{"formula": "pair of neutral Ca and Cs atoms in vacuum", "case": "lowest electronic state found, spin-unrestricted", "xc": "scalar-relativistic r2SCAN", "2M_S at R = 1.3 Å": 3, "2M_S at R = 1.4 Å": 3, "2M_S at R = 1.5 Å": 1, "2M_S at R = 1.6 Å": 1, "2M_S at R = 1.8 Å": 1, "2M_S at R = 2 Å": 1}